rev-vdW-DF2 with HSE06 band edges predicts that Ba substituting for Zn in zinc-blende ZnS (space group F-43m) (with the pure elements as reservoirs) (remark: not converged with the cell's size; not checked against measurements) has a formation energy with Fermi level in mid gap of -0.41 eV and a most stable charge with Fermi level in mid gap of 0.00 e.
transition-state theory on HSE06-D3(BJ)//r2SCAN+rVV10 gives the etch step (*Si)2(*SiH)Si• + C2F6(g) → (*Si)2(*SiH)SiF + CF3(CF2)(g) (the dangling bond taking F from C2F6) on (2×1) Si(100) with one hydrogen atom chemisorbed on each atom of the surface dimers (1.18 nm² cell) (remark: this method missed its lab check on barriers; semilocal DFT tends to lower or remove radicals' barriers) a log10 of the rate of crossing the barrier in s⁻¹ (from the gas at 1 Torr, per free site, 25 °C) of -18.0, a log10 of the rate of crossing the barrier in s⁻¹ (from the gas at 1 Torr, per free site, 250 °C) of -9.2, a log10 of the rate of crossing the barrier in s⁻¹ (from the gas at 1 Torr, per free site, 600 °C) of -4.3, a log10 of the rate constant of crossing the barrier in s⁻¹ (from the adsorbed state, 25 °C) of -9.2 and a log10 of the rate constant of crossing the barrier in s⁻¹ (from the adsorbed state, 250 °C) of 0.5.
DD-PBE0 on HSE06 geometries predicts that a complex of Ca substituting for Ga and Mg substituting for Ga in wurtzite gallium nitride (charge 0, spin 1, about C1 symmetry, nucleus: Ga with 4 N at 1.93 to 1.94 Å, 1.93 Å from the atom with the most spin) has a quadrupole coupling eQVzz/h of ⁶⁹Ga of 12.4 MHz and a net spin on the atom (in its Voronoi cell) of -0.006 electrons.
optB88-vdW on rev-vdW-DF2 geometries gives an ordered monolayer of the amine C12H27N (R-NH2 → RNH2*, R = dodecyl) on adsorbate-free Ir(111) surface (4.49 molecules per nm², 2 per cell) (remark: not checked against measurements; a thicker slab probably binds a little more strongly) a reaction energy per molecule (from the uncoated surface and the gas, negative if favourable) of -2.38 eV.
r2SCAN predicts that an O atom (bonded to 2 In and 2 Ga at 1.90 to 2.46 Å) in non-crystalline In–Ga–Zn oxide with [In]:[Ga]:[Zn] = 1:4:1 (defect-free, quenched sample 5) (remark: such values missed their lab check; a learned potential made the glass) has a quadrupole coupling C_Q of ¹⁷O of 2.19 MHz and a field-gradient asymmetry η of 0.65.
HSE06 on r2SCAN geometries predicts that a Zn atom (bonded to 4 O; 3.85 Å from the defect) at an O vacancy holding one H (charge +1; as H on metal; the missing O was bonded to 3 Ga; nearest metals Ga at 1.8 Å, Ga at 1.9 Å, Ga at 2.8 Å, Ga at 3.5 Å and Ga at 3.7 Å) in amorphous Ga-Zn oxide (Ga:Zn = 2:1) (remark: such values missed their lab check; a learned potential made the glass; includes a lasting rearrangement of the glass) has a quadrupole coupling C_Q of ⁶⁷Zn of 12.6 MHz.
ωB97M-V/C-PCM//B3LYP-D4 gives the aqueous cleavage of the Al-Sb bond of AlCl2(H2O)-SbH2 (a cluster model of AlSb) by HBr (3 further explicit waters, etchant at 1 mol/L, its parts already together, direct path with no adduct) (remark: this method missed its lab check; the metal has fewer neighbors than in many solids, so may react far more easily than its film; the metal may hold too few waters; ωB97M-V's barriers on metals are below measured ones) a Gibbs energy barrier at 25 °C (largest rise from the reactants or any minimum reached first) of 55.0 kJ/mol and a log10 of the Eyring rate per bond in s⁻¹ (25 °C, 1 mol/L of preassociated etchant) of 3.2.
r2SCAN + T-matrix predicts that Pt at an interstitial site in zinc-blende Ge0.5Si0.5 (space group F-43m) (ordered model, neutral) (remark: not checked against measurements; the real, disordered material conducts heat much less well; rough, as an atom is too loosely held to be harmonic) has a lowest resonant phonon-scattering frequency (sharp or broad, from the scattering phase shifts) of 1.0 THz.
ωB97M-V//ωB97X-D3(BJ) gives the gas-phase abstraction VOCl3 + CH3 → VOCl2 + CH3Cl (remark: this method missed its lab check on transition metals' reaction enthalpies) a reaction enthalpy at 298 K of -66.9 kJ/mol, a Gibbs energy of reaction at 100 °C and 1 bar of -75.4 kJ/mol, a Gibbs energy of reaction at 200 °C and 1 bar of -76.9 kJ/mol, a Gibbs energy of reaction at 300 °C and 1 bar of -78.0 kJ/mol and a Gibbs energy of reaction at 400 °C and 1 bar of -78.8 kJ/mol.
r2SCAN ΔSCF on r2SCAN+rVV10 geometries gives a surface Ti atom (bonded to F and 4 O, and to O of the adsorbate; 1.8 Å below the adsorbate-free surface's top heavy atom) beside reacted MoO2Cl2 (turned into Cl2FMoO2 (with F from the slab, on F and Ti)) on fluorinated anatase TiO2(101), with 5.2 terminal F and 5.2 bridging F per nm² (coverage 0.86 per nm²) (remark: its lab check passed, but had no case like this; other products may be lower; less sure for a transition metal in a compound) an initial-state part of the Ti 2p3/2 shift (relative to the substrate's own line) of 0.08 eV.
PBEsol ΔSCF on r2SCAN+rVV10 geometries gives an O atom (in C4H10O2Sb; bonded to C and Sb; accepting an H bond from O) of the adsorbed product of the step O-H* + Sb(OEt)3 → O-Sb(OEt)2* + EtOH on α-cristobalite SiO2(101) with 4.9 Q³ silanols/nm² (coverage 0.61 per nm²) (remark: not checked against measurements; the product may have lower forms; less sure, as electrons probably drifted into a level that the hole pulls down) a core-level O 1s binding-energy shift (relative to O bonded to C and Sb in gaseous Sb(OEt)3) of 0.24 eV.
HSE06 on r2SCAN geometries predicts that a Ga atom (bonded to 4 O; 3.17 Å from the defect) at interstitial H (charge +1; as a hydroxyl; nearest metals In at 2.5 Å, Zn at 2.5 Å, Zn at 2.8 Å, In at 2.9 Å and In at 3.0 Å) in amorphous In-Ga-Zn oxide (In:Ga:Zn = 3:2:1) (remark: such values missed their lab check; a learned potential made the glass) has a quadrupole coupling C_Q of ⁷¹Ga of 16.7 MHz.
optB88-vdW//rev-vdW-DF2 gives iodine loss from adsorbed SiHI3 (SiHI3* → SiHI2* + I*) on the Mo/Si-terminated (110) slab of tetragonal MoSi2 (remark: not checked against measurements) a reaction energy (each species adsorbed separately) of -0.57 eV.
r2SCAN + T-matrix and Boltzmann transport gives Sr substituting for Ga in ZnInGaO4 (indium gallium zinc oxide) (space group R3m) (ordered model, charge -1, no free-carrier scattering, 1e20 defects/cm³) (remark: this method missed its lab check on dopants that give free carriers; the defect's scattering is probably a little low; the real, disordered material conducts heat much less well) a lattice thermal conductivity at 300 K (perpendicular to c) of 20.2 W/(m K) and a lattice thermal conductivity at 300 K (along c) of 14.1 W/(m K).
ωB97M-V//r2SCAN+rVV10 predicts that the ligand transfer O* + BF3 → O-BF2* + F*, which hands F to a top Ga atom (originally bonded to 3 O) on bare beta-Ga2O3(010) (1.37 nm² cell) (remark: not checked against measurements; the surface is metastable, as it has a lower form) has an activation barrier (from the adsorbed state) of 0.20 eV, a transition-state energy (relative to the separated reactants) of -2.33 eV and a reverse barrier of 0.51 eV.
LAK on r2SCAN geometries predicts that an H atom (neighbours Zn at 1.64 Å (which has 3 O), In at 1.91 Å (4 O); nearest O at 2.90 and 2.96 Å) at an O vacancy holding one H (charge 0; as H on metal; the missing O was bonded to 1 In and 2 Zn; nearest metals Zn at 1.6 Å, In at 2.1 Å, Zn at 2.3 Å, In at 2.9 Å and Zn at 3.4 Å) in amorphous indium zinc oxide with an atomic In:Zn ratio of 1:1 (remark: not checked against measurements; a learned potential made the glass; this form is never the stable one in HSE06) has an isotropic ¹H hyperfine coupling of 44 MHz, a principal ¹H hyperfine value (smallest in size) of 40.3 MHz, a principal ¹H hyperfine value (middle in size) of 40.7 MHz and a principal ¹H hyperfine value (largest in size) of 51.0 MHz.
rev-vdW-DF2//r2SCAN+rVV10 gives the ligand transfer F* + HBr → Br* + HF, which hands Br to a top Ga atom (originally bonded to 5 F) on 5-coordinated surface site of GaF3 (01-12) (2.01 nm² cell) (remark: r2SCAN+rVV10 missed its lab check on barriers; a higher saddle may lie on the way; a lower path may exist; the saddle covers only a later part of the step; the saddle covers only part of the step) a reverse barrier (from the adsorbed products) of 1.16 eV.
a mean-field microkinetic model on RPBE//rev-vdW-DF2 (worse than guessing on published processes) gives thermal ALD of TiSi2 on Si-terminated C49-TiSi2(021) (axes a < c < b) from Ti(CH3CH(CH3)O)4, then SiCl4, then H2 (doses: 10 Pa for 2 s then 100 Pa for 10 s then 100 Pa for 10 s, with 5 s purges) (remark: this model missed its lab check; growth from the precursor alone may be false; the model has no sink for the precursor's carbon, so any that stays limits growth; no growth of TiSi2; that may be false, as this functional puts deposition too far uphill) a net Si growth per cycle (400 °C) of 0.00 atoms/nm² and a net Ti growth per cycle (400 °C) of 0.00 atoms/nm².
r2SCAN molecular dynamics gives the recoil ejection of NH3 from the surface of aminated monoclinic HfO2(001), with 3.8 bridging NH2 and 3.8 bridging OH per nm², then modified (added HF: 5.7 per nm²) (kick along the outward normal to the group NH3 as a whole, which has no covalent bonds to the surface and whose N lies 0.73 Å below the highest atom, 1.06 nm² cell at 0 K, one trajectory after a recoil of 0.6074 eV) a kinetic energy of the NH3 along the normal (at 20.8 fs) of 0.47 eV, a kinetic energy of the NH3 along the normal (at 44.8 fs) of 0.30 eV, a kinetic energy of the NH3 along the normal (at 74.8 fs) of 0.19 eV and a kinetic energy of the NH3 along the normal (at 113.8 fs) of 0.12 eV.
LAK on r2SCAN geometries gives an O atom (bonded to 2 In and 1 Ga; 2.79 Å from the defect) at interstitial H (charge -1; as H on metal; nearest metals In at 1.7 Å, Ga at 2.7 Å, In at 2.8 Å, Ga at 2.8 Å and Ga at 3.4 Å) in amorphous indium gallium oxide with an atomic In:Ga ratio of 1:1 (remark: such values missed their lab check; a learned potential made the glass; usually not the lowest form at this charge) a quadrupole coupling C_Q of ¹⁷O of 4.56 MHz.
LC-ωPBE-D3(BJ)/SMD//B3LYP-D4 gives the Sn-N bond-breaking reaction in wet etching of an oxidized tin nitride surface (modeled as the cluster Sn(OH)3-NHSn(OH)3) by aqueous HF2⁻ (3 further explicit waters, etchant at 1 mol/L, a path on which the metal first binds the new group) (remark: this method missed its lab check; includes the metal's uptake of water; the metal may hold too few waters; forms with a further bridge, which can be much lower, were left out) a Gibbs energy of the second transition state relative to the separated reactants (Sn-F forms and H transfer, 25 °C) of -94.2 kJ/mol, a Gibbs energy of the second intermediate relative to the separated reactants (with the bond whole and a new group other than water on the metal, 25 °C) of -149.2 kJ/mol and a Gibbs energy of the third transition state relative to the separated reactants (Sn-N breaks, 25 °C) of -73.6 kJ/mol.
HSE06 predicts that vanadium substituting for Al in ordered Ga0.25Al0.75P (space group P-43m) (an ordered alloy, with the pure elements as reservoirs) (remark: a hybrid suits this metal reservoir poorly; not checked against measurements) has a formation energy with Fermi level in mid gap of 0.64 eV, a most stable charge with Fermi level in mid gap of 0.00 e, a formation energy with Fermi level at valence band top (charge +1) of 0.62 eV, a formation energy with Fermi level at valence band top (charge 0) of 0.64 eV and a formation energy with Fermi level at valence band top (charge -1) of 2.60 eV.
r2SCAN gives interstitial Ni in TaN (space group P-62m) (remark: not checked against measurements; may not be converged with the cell's size) a solution energy (against bulk Ni) of 5.69 eV.
PBE0-D3(BJ)/SMD//B3LYP-D4 predicts that the rupture of the Si–N linkage of Si(NH2)2(OH)–NHSiH3 (a molecular model of silicon nitride) on reaction with the F⁻ ion in water (2 further explicit waters, etchant at 1 mol/L, associative path) (remark: this method missed its lab check) has a Gibbs energy of the reactant complex relative to the separated reactants (25 °C) of 7.9 kJ/mol, a Gibbs energy of the first transition state relative to the separated reactants (Si-F forms, 25 °C) of 52.6 kJ/mol, a Gibbs energy of the first intermediate relative to the separated reactants (adduct, 25 °C) of 25.6 kJ/mol, a Gibbs energy of the second transition state relative to the separated reactants (H transfer, 25 °C) of 59.8 kJ/mol, a Gibbs energy of the second intermediate relative to the separated reactants (adduct, 25 °C) of 61.6 kJ/mol and a Gibbs energy of the product complex relative to the separated reactants (25 °C) of 0.7 kJ/mol.
LAK on r2SCAN geometries predicts that cubic BN (F-43m) with Si/(Si+B) = 1.56% (1.3×10²¹ cm⁻³) (periodic array of neutral dopants, at the undoped r2SCAN lattice, no spin-orbit coupling) (remark: the same calculation in HSE06 missed its lab check) has a computed change in the band gap on doping (between the host-like band edges) of -0.145 eV.
r2SCAN+rVV10 gives the reaction Si-O + CH3OH → Si-OCH3 + H-O of one molecule with one Si-O bond in amorphous-phase HfSiO4 (at one 1.63 Å bond picked as typical, with the attacked Si bonded to 4 O, and the leaving O to 1 Si and 1 Hf at an angle of 137° to the bond) (remark: barely checked against measurements; a learned potential made the glass; other bonds change too; probably about 0.2 eV too low, to judge by coupled cluster on molecules; the search is unsure in glasses with a metal; the highest of 2 saddles; includes the molecule's move from another atom, where it may react more easily; the attacked bond doesn't fully break; a higher saddle may lie on the way) an activation barrier (from the molecule's lowest state beside the bond) of 1.93 eV.
RPBE gives an ordered alloy with S on 1 of 16 Mo sites in Mo (space group Im-3m) (neutral Mo15S cell of symmetry P4mm, in tension along [100], other stresses relaxed) (remark: not checked against measurements; the cell distorts with no load, and only one orientation of that was followed; earlier instabilities weren't tested) an ideal tensile strength (first peak of the true stress) of 18.3 GPa, an engineering tensile strain at the peak stress of 15 % and a change in the ideal tensile strength from the pure host's of -33.3 %.
r2SCAN on HSE06 geometries gives a complex of Hf substituting for Ge and N substituting for O in hexagonal germanium dioxide (charge +1, spin 1, about C1 symmetry, nucleus: Hf with 4 O at 1.90 to 2.27 Å and 1 N at 2.35 Å, part of the defect, 2.35 Å from the atom with the most spin) a net spin on the atom (in its Voronoi cell) of -0.021 electrons.
r2SCAN-D4//ωB97X-D3(BJ) gives the gas-phase dissociative electron attachment e⁻ + SbH(NEtMe)2 → SbH(NEtMe) + NEtMe⁻ (remark: not checked against measurements) a thermochemical threshold energy at 0 K of 1.35 eV.
HSE06 ΔSCF on r2SCAN+rVV10 geometries gives an O atom (bonded to C; accepting an H bond from O; one of 5 alike) of intact adsorbed dicobalt hexacarbonyl tert-butylacetylene on hydroxylated m-ZrO2(-111) slab with 4.5 bridge-bonded OH per nm² of surface (coverage 0.75 per nm²) (remark: not checked against measurements; at best metastable, as a reacted form is lower; less sure, as electrons probably drifted into a level that the hole pulls down) a core-level O 1s binding-energy shift (relative to O bonded to C in gaseous CCTBA) of -0.64 eV.
RPBE on rescaled r2SCAN geometries predicts that a suspended 1.17 nm diameter [2-1-10]-oriented nanowire of VSi2 (vanadium disilicide) (space group P6222) (39 atoms per repeat, as V13Si26, 300 K, current along the wire) (remark: not checked against measurements; partly reconstructed from the ideal cut) has a ballistic conductance of 3.37 G₀, a ballistic conductance per cross-sectional area of 0.237 ×10¹⁵ S/m², a ratio to the bulk's ballistic conductance per area of 0.570, a ratio to the bulk's conductivity (at the same constant relaxation time) of 0.518 and a share of the ballistic conductance in the majority spin channel of 44 %.
r2SCAN+rVV10 gives adsorbed C2H4 on clean Cu2O(111) (coverage 0.81 per nm², intact) a shortest bond from adsorbate C to surface Cu of 2.02 Å, a largest change in C-C bond length on adsorption of 0.052 Å and a largest change in C-H bond length on adsorption of 0.003 Å.